DFT results

With r²SCAN+rVV10, we obtain for the reaction GaCl(g) → GaCl* (adsorption of a growth species) on clean InN(10-10) surface (lateral cell area of 1.61 nm²) (remark: not checked against measurements) an adsorption energy (negative if bound) of -2.38 eV.
Calculations on the gas-phase electron-impact dissociative ionization e + MoClI → MoCl⁺ + I + 2e with B2GP-PLYP-D3(BJ)//ωB97X-D3(BJ) (remark: not checked against measurements; includes a large, rough spin-orbit shift) yield a thermochemical threshold energy at 0 K of 10.79 eV.
With r2SCAN meta-GGA, we obtain for the Σ33 (554)[1-10] CSL symmetric tilt grain boundary in Cu (fcc) (remark: not checked against measurements; the work of separation may be too high; may not be converged; may depend on the cell's size) a work of separation of 2.78 J/m².
Calculations on a free-standing 1.12 nm thick (10-10) film of MoP (P-6m2) (8 atomic layers, unlike faces with the top one P-terminated, with 9.7 H atoms/nm² adsorbed in an ordered layer on the top face) with PBEsol + non-self-consistent spin-orbit coupling on rescaled r²SCAN geometries yield a density of states at the Fermi level (per atom of the conductor) of 0.525 states/(eV atom).